Calculated properties

Q: What does r²SCAN give for K$_2$TeSOF$_4$ in Cm?
A: The lowest q = 0 optical phonon frequency ν$_{opt}$ (minus sign if imaginary) is 51.23 cm^-1, the average ε$_∞$ is 2.332 and the long-wavelength refractive index n$_∞$ averaged over polarisation directions is 1.527.

Task: estimate the r²SCAN result for MgLaCuP$_2$ in P3m1 ((11$\bar{2}$0)-plane biaxial strain: -1.6%).
Answer: lowest q = 0 optical phonon frequency ν$_{opt}$ (minus sign if imaginary) 92.22 cm^-1, average ε$_∞$ 12.11 and long-wavelength refractive index n$_∞$ averaged over polarisation directions 3.481

Task: estimate the r²SCAN result for ordered Sn$_{0.25}$Si$_{0.75}$ in P3m1 (cell parameters taken from GeSi$_3$).
Answer: lowest q = 0 optical phonon frequency ν$_{opt}$ (minus sign if imaginary) 33.62 cm^-1

Q: What does HSE06 give for ordered CdGa$_{0.5}$Al$_{0.5}$ in C2/m?
A: The lowest q = 0 optical phonon frequency ν$_{opt}$ (minus sign if imaginary) is 35.78 cm^-1.

Task: estimate the r²SCAN result for Zr$_2$CuH$_2$ in I4/mmm (cell parameters taken from Zr$_2$PdH$_2$).
Answer: lowest q = 0 optical phonon frequency ν$_{opt}$ (minus sign if imaginary) 125.5 cm^-1

Q: What does GFN1-xTB (tight binding) give for In$_3$P$_2$As in P6$_3$mc?
A: The lowest q = 0 optical phonon frequency ν$_{opt}$ (minus sign if imaginary) is 23.26 cm^-1.

Q: What does rev-vdW-DF2 give for Ti$_3$S$_2$Se$_4$ in P$\bar{3}$m1?
A: The lowest q = 0 optical phonon frequency ν$_{opt}$ (minus sign if imaginary) is 31.80 cm^-1.

Task: estimate the r²SCAN result for BeCd$_2$S$_3$ in Cmc2$_1$.
Answer: lowest q = 0 optical phonon frequency ν$_{opt}$ (minus sign if imaginary) 54.08 cm^-1, average ε$_∞$ 5.365 and long-wavelength refractive index n$_∞$ averaged over polarisation directions 2.316

Q: What does PBEsol give for Pd$_2$In in R3m?
A: The lowest q = 0 optical phonon frequency ν$_{opt}$ (minus sign if imaginary) is 94.06 cm^-1, the phonon contribution to the basal-plane electrical resistivity at room temperature is 8.430 μΩ cm, the c-axis ρ$_e$-ph at room temperature is 9.465 μΩ cm, the total EPC strength λ is 0.269 and the electron mean free path λ (300 K) is 13.08 nm.

Q: What does PET-OMat-S+D3(BJ) (machine-learned potential) give for AsNS$_2$F$_6$ in C2/m (1 GPa)?
A: The lowest q = 0 optical phonon frequency ν$_{opt}$ (minus sign if imaginary) is 55.24 cm^-1.

Q: What does PET-OMat-S (machine-learned potential) give for In3AlAs2Sb2 in P3m1?
A: The lowest q = 0 optical phonon frequency ν$_{opt}$ (minus sign if imaginary) is 24.65 cm^-1.

Task: estimate the SOGGA result for Ba2Pb2As2O in I4/mmm.
Answer: lowest q = 0 optical phonon frequency ν$_{opt}$ (minus sign if imaginary) -38.41 cm^-1